Formula; Space group; System; Theory; Remark; Result
LaCu2; P6/mmm, no. 191; (11-20) top surface, current along [0001], single crystal with fully diffuse surfaces; r2SCAN + a Boltzmann size-effect model; "not checked against measurements; its bulk resistivity comes from a calculation that missed its lab check"; "thin-film resistivity at 295 K (5 nm thick) 38.8 μΩ cm; thin-film resistivity at 295 K (10 nm thick) 33.0 μΩ cm; thin-film resistivity at 295 K (20 nm thick) 29.9 μΩ cm"
D019 Ni3Sn; -; (10-10) top surface, current along [0001], single crystal with fully diffuse surfaces; r2SCAN + a Boltzmann size-effect model; "not checked against measurements; its bulk resistivity comes from a calculation that missed its lab check"; "thin-film resistivity at 295 K (5 nm thick) 11.9 μΩ cm; thin-film resistivity at 295 K (10 nm thick) 9.55 μΩ cm; thin-film resistivity at 295 K (20 nm thick) 8.21 μΩ cm"
L12 NbZn3; -; averaged over orientations, single crystal with fully diffuse surfaces; PBEsol + a Boltzmann size-effect model; "not checked against measurements; its bulk resistivity comes from a calculation that missed its lab check"; "thin-film resistivity at 295 K (5 nm thick) 24.1 μΩ cm; thin-film resistivity at 295 K (10 nm thick) 17.6 μΩ cm; thin-film resistivity at 295 K (20 nm thick) 14.1 μΩ cm; thin-film resistivity at 295 K (50 nm thick) 11.9 μΩ cm"
L10 PtZn; -; averaged over orientations, single crystal with fully diffuse surfaces; r2SCAN + SOC + a Boltzmann size-effect model; "not checked against measurements; its bulk resistivity comes from a calculation that missed its lab check"; "thin-film resistivity at 295 K (5 nm thick) 13.4 μΩ cm; thin-film resistivity at 295 K (10 nm thick) 8.95 μΩ cm; thin-film resistivity at 295 K (20 nm thick) 6.44 μΩ cm; thin-film resistivity at 295 K (50 nm thick) 4.75 μΩ cm"
LuGe2; Cmcm, no. 63; (011) top surface, current in that plane and perpendicular to [100], single crystal with fully diffuse surfaces; r2SCAN + a Boltzmann size-effect model; "not checked against measurements; its bulk resistivity comes from a calculation that missed its lab check"; "thin-film resistivity at 295 K (5 nm thick) 71.4 μΩ cm; thin-film resistivity at 295 K (10 nm thick) 57.8 μΩ cm; thin-film resistivity at 295 K (20 nm thick) 50.8 μΩ cm"
D022 tantalum trialuminide; -; averaged over orientations, single crystal with fully diffuse surfaces, D022 structure; r2SCAN + a Boltzmann size-effect model; "not checked against measurements; its bulk resistivity comes from a calculation that missed its lab check"; "thin-film resistivity at 295 K (5 nm thick) 81.9 μΩ cm; thin-film resistivity at 295 K (10 nm thick) 56.0 μΩ cm; thin-film resistivity at 295 K (20 nm thick) 41.0 μΩ cm; thin-film resistivity at 295 K (50 nm thick) 30.7 μΩ cm"
NiAs-type IrSn; P6_3/mmc, no. 194; (11-20) top surface, current along [0001], single crystal with fully diffuse surfaces; r2SCAN + a Boltzmann size-effect model; "not checked against measurements; its bulk resistivity comes from a calculation that missed its lab check"; "thin-film resistivity at 295 K (5 nm thick) 33.8 μΩ cm; thin-film resistivity at 295 K (10 nm thick) 25.4 μΩ cm; thin-film resistivity at 295 K (20 nm thick) 20.6 μΩ cm"
B1 yttrium monosulfide; -; averaged over orientations, single crystal with fully diffuse surfaces; r2SCAN + a Boltzmann size-effect model; "not checked against measurements; its bulk resistivity comes from a calculation that missed its lab check"; "thin-film resistivity at 295 K (5 nm thick) 33.3 μΩ cm; thin-film resistivity at 295 K (10 nm thick) 28.2 μΩ cm; thin-film resistivity at 295 K (20 nm thick) 25.8 μΩ cm; thin-film resistivity at 295 K (50 nm thick) 24.4 μΩ cm"